pyridine adsorbed on Si(100)-(2×1), with one F on each dimer atom, coverage 0.85 per nm², reacted: its N on 1 Si, 1 of its C on 1 Si, inserted into a surface bond, and in the surface 1 Si-Si bond opened; ωB97M-V//r2SCAN+rVV10 (remark: not checked against measurements; other products may be lower); adsorption energy of the reacted state relative to the gas-phase molecule (negative if exothermic) -0.78 eV
hexafluoroacetylacetone (enol) adsorbed on hydroxylated bixbyite Y2O3(111), with 3.1 bridging OH per nm², coverage 0.52 per nm², reacted: split into C5HO2F6 (on Y) and H (on O), 1 O-H bond opened; HSE06-D3//r2SCAN+rVV10 (remark: not checked against measurements; other products may be lower); adsorption energy of the reacted state relative to the gas-phase molecule (negative if exothermic) -3.10 eV
adsorption system of MoF6 on hydroxylated TiO2(001) (anatase), 4.7 terminal OH nm^-2, coverage 0.78 per nm², reacted: split into MoOF5 (with O from the surface, on Ti) and F (on Ti), 1 Mo-F bond opened; HSE06-D3//r2SCAN+rVV10 (remark: not checked against measurements; the real surface's reconstruction is left out; other products may be lower); adsorption energy of the reacted state relative to the gas-phase molecule (negative if exothermic) -2.33 eV
SF6 adsorbed on bare NiSi(010), in the setting Pnma, whose b is the shortest axis, coverage 0.89 per nm², reacted: split into SF3 (on Ni) and 3 × F (on Si), 3 S-F bonds opened; r2SCAN+rVV10 (remark: not checked against measurements; the thin slab distorts; the surface is metastable, as it has a lower form; other products may be lower); adsorption energy of the reacted state relative to the gas-phase molecule (negative if exothermic) -7.09 eV